[HSE06] zinc-blende ZnS (space group F-43m), Pt on Zn's site, with the pure elements as reservoirs (remark: a hybrid suits this metal reservoir poorly; not checked against measurements): formation energy (EF = Eg/2) = 3.07 eV, thermodynamically stable charge state at EF = E_VBM + Eg/2 = 0.00 e, defect formation energy of the +1 charge state for EF at the valence band edge = 2.29 eV, defect formation energy of the 0 charge state for EF at the valence band edge = 3.07 eV, defect formation energy of the -1 charge state for EF at the valence band edge = 5.02 eV, defect formation energy of the -2 charge state for EF at the valence band edge = 7.94 eV
[r2SCAN+rVV10 with HSE06 band edges] 2H-MoTe2 (space group P63/mmc), interstitial K, with the pure elements as reservoirs (remark: a lower state may be missing; not converged with the cell's size; not checked against measurements): formation energy (EF = Eg/2) = 0.84 eV, thermodynamically stable charge state at EF = E_VBM + Eg/2 = 1 e
[r2SCAN with HSE06 band edges] cubic Ga3AlP4 (space group P-43m), Cr atom occupying a Ga lattice site (CrGa), ordered compound, μi set to the pure elements (remark: not checked against measurements): formation energy (EF = Eg/2) = 1.64 eV, thermodynamically stable charge state at EF = E_VBM + Eg/2 = 0.00 e
[r2SCAN+rVV10 with HSE06 band edges] cubic Al4Sb3As (space group P-43m), Te atom occupying a Sb lattice site (TeSb), ordered compound, μi set to the pure elements (remark: not checked against measurements): formation energy (EF = Eg/2) = -0.28 eV, thermodynamically stable charge state at EF = E_VBM + Eg/2 = 1 e
[r2SCAN with HSE06 band edges] monoclinic WO3 (space group P21/c), interstitial Fe atom (Fe_{i}), chemical potentials referenced to the elemental phases (remark: a lower state may be missing; not checked against measurements): formation energy (EF = Eg/2) = -3.58 eV, thermodynamically stable charge state at EF = E_VBM + Eg/2 = 3 e
[HSE06] cubic Al8SbAs7 (space group F-43m), interstitial Li atom (Li_{i}), ordered compound, μi set to the pure elements (remark: a lower state may be missing; not checked against measurements): formation energy (EF = Eg/2) = -0.52 eV, thermodynamically stable charge state at EF = E_VBM + Eg/2 = 1 e, defect formation energy of the +1 charge state for EF at the valence band edge = -1.35 eV
[r2SCAN with HSE06 band edges] cubic MgZn7Se8 (space group F-43m), interstitial W atom (W_{i}), ordered compound, μi set to the pure elements (remark: a lower state may be missing; not checked against measurements): formation energy (EF = Eg/2) = 5.13 eV, thermodynamically stable charge state at EF = E_VBM + Eg/2 = 2 e
[rev-vdW-DF2 with HSE06 band edges] cubic GaAl3P4 (space group P-43m), interstitial As atom (As_{i}), ordered compound, μi set to the pure elements (remark: a lower state may be missing; not checked against measurements): formation energy (EF = Eg/2) = 3.52 eV, thermodynamically stable charge state at EF = E_VBM + Eg/2 = 1 e
[HSE06] tetragonal Al2SbAs (space group P-4m2), interstitial Cu atom (Cu_{i}), ordered compound, μi set to the pure elements (remark: a lower state may be missing; not checked against measurements): formation energy (EF = Eg/2) = 1.00 eV, thermodynamically stable charge state at EF = E_VBM + Eg/2 = 1 e, defect formation energy of the +1 charge state for EF at the valence band edge = 0.33 eV
[HSE06] tetragonal Zn2SnO4 (space group P4122), Sc atom occupying a Zn lattice site (ScZn), at the 4a Wyckoff position, CN = 6 (O), d_avg = 2.13 Å, Δμi = 0 for all exchanged species, referenced to the pure elements (remark: a hybrid suits this metal reservoir poorly; not checked against measurements): formation energy (EF = Eg/2) = -6.07 eV, thermodynamically stable charge state at EF = E_VBM + Eg/2 = 1 e, defect formation energy of the +1 charge state for EF at the valence band edge = -7.72 eV
[rev-vdW-DF2 with HSE06 band edges] MgZnSe2 (space group P-4m2), Li on Mg's site, an ordered alloy, with the pure elements as reservoirs (remark: not checked against measurements): formation energy (EF = Eg/2) = 0.79 eV, thermodynamically stable charge state at EF = E_VBM + Eg/2 = -1 e
[r2SCAN with HSE06 band edges] alpha-Ga2O3 (space group R-3c), Er atom occupying a Ga lattice site (ErGa), chemical potentials referenced to the elemental phases (remark: the guest's 4f shell is frozen; not checked against measurements): formation energy (EF = Eg/2) = -3.10 eV, thermodynamically stable charge state at EF = E_VBM + Eg/2 = 0.00 e
[r2SCAN with HSE06 band edges] cubic InAl3As4 (space group P-43m), interstitial Pt atom (Pt_{i}), ordered compound, μi set to the pure elements (remark: a lower state may be missing; not checked against measurements): formation energy (EF = Eg/2) = 1.30 eV, thermodynamically stable charge state at EF = E_VBM + Eg/2 = 0.00 e
[rev-vdW-DF2 with HSE06 band edges] luzonite-type Ga3AlAs4, W atom occupying an Al lattice site (WAl), ordered compound, μi set to the pure elements (remark: not checked against measurements): formation energy (EF = Eg/2) = 3.92 eV, thermodynamically stable charge state at EF = E_VBM + Eg/2 = 1 e
[rev-vdW-DF2 with HSE06 band edges] zircon-type ZrSiO4, Hf atom occupying a Si lattice site (HfSi), chemical potentials referenced to the elemental phases (remark: not converged with the cell's size; not checked against measurements): formation energy (EF = Eg/2) = 0.98 eV, thermodynamically stable charge state at EF = E_VBM + Eg/2 = 0.00 e
[HSE06] cubic MgZn3Se4 (space group P-43m), Bi atom occupying a Zn lattice site (BiZn), ordered compound, μi set to the pure elements (remark: a lower state may be missing; not checked against measurements): formation energy (EF = Eg/2) = 2.28 eV, thermodynamically stable charge state at EF = E_VBM + Eg/2 = 1 e, defect formation energy of the +2 charge state for EF at the valence band edge = 0.95 eV, defect formation energy of the +1 charge state for EF at the valence band edge = 0.96 eV, defect formation energy of the 0 charge state for EF at the valence band edge = 3.14 eV, defect formation energy of the -1 charge state for EF at the valence band edge = 5.74 eV
[HSE06] MgAl2O4 spinel (space group Fd-3m), Rh atom occupying a Mg lattice site (RhMg), chemical potentials referenced to the elemental phases (remark: a hybrid suits this metal reservoir poorly; not checked against measurements): formation energy (EF = Eg/2) = 6.22 eV, thermodynamically stable charge state at EF = E_VBM + Eg/2 = 0.00 e, defect formation energy of the +3 charge state for EF at the valence band edge = 2.09 eV, defect formation energy of the +2 charge state for EF at the valence band edge = 2.69 eV, defect formation energy of the +1 charge state for EF at the valence band edge = 4.03 eV, defect formation energy of the 0 charge state for EF at the valence band edge = 6.22 eV
[rev-vdW-DF2 with HSE06 band edges] MgZnO2 (space group Pmc21), W on Mg's site, an ordered alloy, with the pure elements as reservoirs (remark: an unsure finite-size correction; not checked against measurements): formation energy (EF = Eg/2) = 3.44 eV, thermodynamically stable charge state at EF = E_VBM + Eg/2 = 3 e
[rev-vdW-DF2 with HSE06 band edges] tetragonal PbTiO3 (space group P4mm), interstitial Au, with the pure elements as reservoirs (remark: a lower state may be missing; not checked against measurements): formation energy (EF = Eg/2) = 4.43 eV, thermodynamically stable charge state at EF = E_VBM + Eg/2 = 1 e
[rev-vdW-DF2 with HSE06 band edges] α-As2Te3 (space group C2/m), Co atom occupying an As lattice site (CoAs), 4i lattice site bonded to 6 Te, mean bond length 2.88 Å, formation energies referenced to the elements in their standard phases (remark: not checked against measurements): formation energy (EF = Eg/2) = -0.09 eV, thermodynamically stable charge state at EF = E_VBM + Eg/2 = 0.00 e
[HSE06] rhombohedral LaAlO3, interstitial P atom (P_{i}), chemical potentials referenced to the elemental phases (remark: a lower state may be missing; not checked against measurements): formation energy (EF = Eg/2) = 6.45 eV, thermodynamically stable charge state at EF = E_VBM + Eg/2 = 3 e, defect formation energy of the +3 charge state for EF at the valence band edge = -1.77 eV, defect formation energy of the +1 charge state for EF at the valence band edge = 4.42 eV, defect formation energy of the -1 charge state for EF at the valence band edge = 11.90 eV
[r2SCAN+rVV10 with HSE06 band edges] stibnite Sb2S3 (space group Pnma), Br atom occupying a S lattice site (BrS), 4c site, 3 antimony neighbours, average distance 2.75 Å, chemical potentials fixed at the pure-element values (remark: not checked against measurements): formation energy (EF = Eg/2) = -0.34 eV, thermodynamically stable charge state at EF = E_VBM + Eg/2 = 1 e
[HSE06] wurtzite BeO, interstitial Pd atom (Pd_{i}), chemical potentials referenced to the elemental phases (remark: a lower state may be missing; a hybrid suits this metal reservoir poorly; not checked against measurements): formation energy (EF = Eg/2) = 10.31 eV, thermodynamically stable charge state at EF = E_VBM + Eg/2 = 0.00 e, defect formation energy of the +4 charge state for EF at the valence band edge = 1.37 eV, defect formation energy of the +3 charge state for EF at the valence band edge = 2.23 eV, defect formation energy of the +2 charge state for EF at the valence band edge = 3.72 eV, defect formation energy of the +1 charge state for EF at the valence band edge = 6.26 eV
[r2SCAN+rVV10 with HSE06 band edges] zinc-blende CdTe (space group F-43m), La on Cd's site, with the pure elements as reservoirs (remark: not checked against measurements): formation energy (EF = Eg/2) = -1.94 eV, thermodynamically stable charge state at EF = E_VBM + Eg/2 = 1 e
[r2SCAN+rVV10 with HSE06 band edges] triclinic Ge4Se3S (space group P-1), N atom occupying a Se lattice site (NSe), ordered alloy, 2i site 3-fold coordinated by Ge, average bond length 2.56 Å, elemental reservoirs (remark: not checked against measurements): formation energy (EF = Eg/2) = 1.32 eV, thermodynamically stable charge state at EF = E_VBM + Eg/2 = -1 e
[rev-vdW-DF2 with HSE06 band edges] rock-salt PbSe, Si atom occupying a Pb lattice site (SiPb), chemical potentials referenced to the elemental phases (remark: not checked against measurements): formation energy (EF = Eg/2) = 1.55 eV, thermodynamically stable charge state at EF = E_VBM + Eg/2 = 0.00 e
[rev-vdW-DF2 with HSE06 band edges] hexagonal GeO2, interstitial Ag atom (Ag_{i}), chemical potentials referenced to the elemental phases (remark: a lower state may be missing; not checked against measurements): formation energy (EF = Eg/2) = 0.85 eV, thermodynamically stable charge state at EF = E_VBM + Eg/2 = 1 e
[r2SCAN+rVV10 with HSE06 band edges] Ge4SeS3 (space group P-1), Ru on Ge's site, an ordered alloy, on the 2i site with 3 S neighbours at a mean 2.44 Å, with the pure elements as reservoirs (remark: not checked against measurements): formation energy (EF = Eg/2) = 0.57 eV, thermodynamically stable charge state at EF = E_VBM + Eg/2 = 0.00 e
[rev-vdW-DF2 with HSE06 band edges] cubic InAl3P4 (space group P-43m), Mn atom occupying an In lattice site (MnIn), ordered compound, μi set to the pure elements (remark: not checked against measurements): formation energy (EF = Eg/2) = 0.74 eV, thermodynamically stable charge state at EF = E_VBM + Eg/2 = -1 e
[HSE06] CdI2-type HfS2, Na atom occupying a Hf lattice site (NaHf), chemical potentials referenced to the elemental phases (remark: a hybrid suits this metal reservoir poorly; not checked against measurements): formation energy (EF = Eg/2) = 5.54 eV, thermodynamically stable charge state at EF = E_VBM + Eg/2 = -3 e, defect formation energy of the +1 charge state for EF at the valence band edge = 6.13 eV, defect formation energy of the -3 charge state for EF at the valence band edge = 8.34 eV
[HSE06] monoclinic BiSbTe3 (space group P2/m), Sr atom occupying a Bi lattice site (SrBi), ordered compound, μi set to the pure elements (remark: an unsure finite-size correction; not checked against measurements): formation energy (EF = Eg/2) = -2.90 eV, thermodynamically stable charge state at EF = E_VBM + Eg/2 = -1 e, defect formation energy of the -1 charge state for EF at the valence band edge = -2.58 eV
[rev-vdW-DF2 with HSE06 band edges] tetragonal BaTiO3, interstitial Ag atom (Ag_{i}), chemical potentials referenced to the elemental phases (remark: the perfect host is probably unstable at 0 K; a lower state may be missing; not checked against measurements): formation energy (EF = Eg/2) = 4.79 eV, thermodynamically stable charge state at EF = E_VBM + Eg/2 = 2 e